Simulation summary

## aqueous [Pd(C2H7NO)(H2O)2]²⁺, square planar, singlet, ligand bound by 1 alcohol OH and 1 amine N, protonated at coordinated alcohol O; ligand, in any protonation state: ethanolamine
B3LYP-D4/C-PCM with no outer waters results
Pd–N(amine) bond length: 2.014 Å
bond length from Pd to the ligand's alcohol OH: 2.047 Å
distance from Pd to the nearest coordinated water oxygen: 2.057 Å
longest Pd–O(H2O) bond: 2.088 Å